First-principles data

## RbB6 (Pm-3m)
r2SCAN results
formation energy from the elements: -0.01 eV atom⁻¹

## CaSiO3 (monocalcium silicate) (P2_1/m)
r2SCAN results
formation energy from the elements: -3.22 eV atom⁻¹
measured: CaSiO3 (wollastonite, P-1): formation enthalpy -390.6 kcal/mol (298 K)

## Cs2OsO2Br4 (I4/mmm)
r2SCAN+rVV10 results
formation energy from the elements: -1.30 eV atom⁻¹

## Hf3Mn8Al (Cm)
r2SCAN results
formation energy from the elements: -0.14 eV atom⁻¹

## SrMnRhO6 (P312)
r2SCAN results
formation energy from the elements: -1.70 eV atom⁻¹

## LiAg2Bi3S6 (C2/m)
r2SCAN results
formation energy from the elements: -0.49 eV atom⁻¹

## ErPdSi (Pmmn)
r2SCAN results
formation energy from the elements: -1.07 eV atom⁻¹

## TaPt6Ag (P4/mmm)
r2SCAN results
formation energy from the elements: -0.46 eV atom⁻¹

## PdCrTe6 (P-1)
r2SCAN+rVV10 results
formation energy from the elements: -0.17 eV atom⁻¹

## LaCo6Sn6 (P6/mmm)
r2SCAN results
formation energy from the elements: 0.00 eV atom⁻¹

## C16H10F6N2O2Pd (P-1)
r2SCAN+rVV10 results
formation energy from the elements: -0.47 eV atom⁻¹

## TlPuSn2Cl8 (P-1)
r2SCAN+rVV10 results
formation energy from the elements: -1.59 eV atom⁻¹